WC gives InGaTe5 [I-4, no. 82] a reciprocal of the direction-averaged inverse hole effective mass of 0.296 m_0. GGA-PBEsol gives a neutral nitrogen vacancy defect (Vac_N) (next to 2 Ge and 2 Si) in GeSi2N4 [Imma, no. 74] (28-atom supercell) a calculated width of the largest electronic gap close to E_F of 0.991 eV and a calculated electronic gap between occupied and empty levels of 0.000 eV. LDA (VWN) predicts that a (110) film of Al (about 10 Å thick, with Co for the outermost Al) has a N(E) within ~0.2 eV of E_F of 0.629 states/eV per atom. As measured, undoped TiO2 (phase not stated) has a band gap of 3.15 eV (approximate). r²SCAN predicts that an aluminum substitutional on titanium (Al_Ti) (site 4 of 4) in titanium dioxide (TiO2) [C2, no. 5] (25% Al-doped) has a calculated width of the largest electronic gap close to E_F of 3.170 eV and a calculated electronic gap between occupied and empty levels of 0.572 eV.